Calculated properties

A neutral Hf vacancy in Hf2GeAs3 (P-4m2) (24-atom cell, from the pure elements) was studied in optB86b-vdW (remark: doubtful: it includes the strain energy of another functional's geometry), where its defect formation energy equals 4.33 eV. Within r2SCAN+SOC, a neutral W_Ta center (next to 8 Ta) in Ta7W5 (Cmmm, No. 65) (24-atom cell, W-rich) (remark: doubtful: it includes the strain energy of another functional's geometry) is found to have a defect formation energy of -0.32 eV. A neutral Ba_i center in NaBa4CuC2O10 (I-42m, No. 121) (36-atom cell, from the pure elements) was studied in hybrid DFT (HSE06), where its defect formation energy equals 2.18 eV. Within r2SCAN+SOC, a neutral W_Nb center in TaNbW2C3 (R3m, No. 160) (28-atom cell, from the pure elements) (remark: doubtful: it includes the strain energy of another functional's geometry) is found to have a defect formation energy of 1.10 eV. Within PET-OMat-S (machine-learned potential), a neutral Cr-on-Cu antisite in CuCrS2 (R3m) (28-atom cell, from the pure elements) is found to have a defect formation energy of 0.56 eV. A neutral O_i center in WIr3 (Pm-3m, No. 221) (32-atom cell, W-rich) was studied in hybrid DFT (HSE06) (remark: doubtful: it includes the strain energy of another functional's geometry), where its defect formation energy equals 2.59 eV. A neutral V_Ag center in Zr6AgIn (Pm-3, No. 200) (32-atom cell, from the pure elements) was studied in DFT (LDA) (remark: doubtful: it includes the strain energy of another functional's geometry), where its defect formation energy equals 3.31 eV. Within DFT-PBEsol, a neutral V_Ti center (site 3 of 3) in LiTi3O6 (R3, No. 146) (40-atom cell, from the pure elements) is found to have a defect formation energy of 3.22 eV.